First-principles data

Zn2PbO4 (Cmmm) | DFT (PBEsol) | formation energy per atom: -1.23 eV atom⁻¹
Ag2ZnSiS2Se2 (Fmm2) | DFT (r2SCAN) | lowest ω_opt(Γ) (< 0 if imaginary): 40.11 cm⁻¹
La2AgAuIn2Ga4 (C2, no. 5), +0.8% (001) biaxial strain | DFT (r2SCAN) (remark: without LO-TO splitting) | highest phonon wavenumber at q = 0 (without LO–TO splitting): 218 cm⁻¹
Ba2ScSnO6 (Fm-3m, no. 225) | DFT (LDA) | Poisson's ratio (Voigt–Reuss–Hill average): 0.286 | polycrystalline longitudinal elastic wave velocity vl: 6.253 km s⁻¹ | shear sound speed (polycrystalline): 3.424 km s⁻¹ | θD from elastic constants: 474.4 K
CaB2SnO6 (R-3c, no. 167) | hybrid DFT (HSE06) | lowest ω_opt(Γ) (< 0 if imaginary): 60.96 cm⁻¹
AuInSb2 (P4mm, no. 99) | r2SCAN+D3(BJ)-ATM | electronic DOS in a window of about ±0.2 eV centered on the Fermi energy: 0.466 states/eV per atom
BaAlSnH (P3m1), on the lattice of SrAlSnH | mTASK | computed band gap: 1.42 eV
YRu2GeAs (I4mm, no. 107) | MACE-MPA-0 (machine-learned potential) | arithmetic mean of the Voigt and Reuss shear moduli: 60.92 GPa | Young's modulus (Voigt–Reuss–Hill average): 159.1 GPa | elastic stiffness constant C11: 229.2 GPa | elastic stiffness constant C12: 79.90 GPa | elastic stiffness constant C13: 100.6 GPa | elastic stiffness constant C33: 209.9 GPa
Ga2AsSb (P-4m2, no. 115), +0.75% (001) biaxial strain | DFT (r2SCAN) | strain along the (001) plane normal: -0.658 %
BSiSbN4 (R3) | hybrid DFT (HSE06) | computed direct band gap: 4.325 eV | harmonic mean of the directional hole effective masses: 1.495 m_e
HfTaF6 (Fm-3m, no. 225) | vdW-DF3-opt2 (remark: doubtful: a missing or small moment may come from starting with too little spin, or none) | lowest ω_opt(Γ) (< 0 if imaginary): 76.23 cm⁻¹
Cd3SSeTe (Cm, no. 8) | SevenNet-0 (machine-learned potential) | formation energy per atom: -0.57 eV atom⁻¹
Sc3Se2S2 (C2/m, no. 12), ε_biax = +3% in the (001) plane, all other strains zero | DFT (PBEsol) (remark: without LO-TO splitting) | highest phonon wavenumber at q = 0 (without LO–TO splitting): 293 cm⁻¹
Mg2Zr3In3 (C222, no. 21) | HSE12s | computed band gap: 0.00 eV
LaAuO2 (R-3m, no. 166), under 4 GPa pressure | HISS | computed band gap: 4.04 eV
SnSe2 (R-3m, no. 166) | DFT (LDA) (remark: doubtful: the gap is so narrow that the bands may be crossed or inverted) | computed band gap: 0.14 eV; vs measured: SnSe2 (phase not stated): band gap = 1.0 eV (single crystal, indirect, forbidden transitions, optical absorption)
Ta2MoAu (Fm-3m, no. 225) | BEEF-vdW | cell volume per atom: 17.6 Å³ per atom
Na5H3F2 (C2/m) | hybrid DFT (HSE06) | computed band gap: 5.29 eV
InAl2N3 (P-3m1, no. 164), uniaxial strain ∥ [1-100]: +1% | DFT (r2SCAN) | cell volume per atom: 9.7 Å³ per atom
SnTe3 (P4/mmm, no. 123) | SCAN (remark: doubtful: the k-mesh, or the interpolation on it, may be too coarse) | electronic DOS in a window of about ±0.2 eV centered on the Fermi energy: 0.459 states/eV per atom | mean Fermi velocity ⟨vF⟩: 10.51 10⁵ m/s
Hf2CN4 (P-3m1, no. 164) | DFT (PBEsol) (remark: without LO-TO splitting) | highest phonon wavenumber at q = 0 (without LO–TO splitting): 2122 cm⁻¹
K2I3Br (C2/m) | hybrid DFT (HSE06) | computed band gap: 2.85 eV
V3Mo2 (R-3m, no. 166), under 3 GPa pressure | hybrid DFT (HSE06) | cell volume per atom: 13.7 Å³ per atom
1T-VSe2, ε_biax = +1.6% in the (0001) plane, all other strains zero | MN15-L | net magnetic moment μ: 0.34 Bohr magnetons per atom
InAlP2 (P-4m2, no. 115), +1.5% (100) biaxial strain | DFT (PBEsol) (remark: without LO-TO splitting) | highest phonon wavenumber at q = 0 (without LO–TO splitting): 416 cm⁻¹
In2SSe2 (C2/m, no. 12) | DFT (r2SCAN) | average electron effective mass: 0.57 m_e
TlInSeBr6 (I-4, no. 82) | N12-SX | computed band gap: 2.27 eV
Ba2Sb (I4/mmm, no. 139) | rev-vdW-DF2 (remark: doubtful) | electronic DOS in a window of about ±0.4 eV centered on the Fermi energy: 0.519 states/eV per atom
CuAgSn8 (C222, no. 21) | MACE-MPA-0 (machine-learned potential) | lowest ω_opt(Γ) (< 0 if imaginary): 15.43 cm⁻¹
ilmenite-type MgTiO3, +3% (11-20) biaxial strain | DFT (PBEsol) | computed band gap: 3.42 eV; vs measured: unstrained MgTiO3 (R-3): band gap = 3.7 eV (298 K)
ZrTe2 (R-3m, no. 166), +0.5% (0001) biaxial strain | r2SCAN+D3(BJ) | lowest ω_opt(Γ) (< 0 if imaginary): 102.1 cm⁻¹
Ge2O3 (R-3) | hybrid DFT (HSE06) | computed direct band gap: 4.615 eV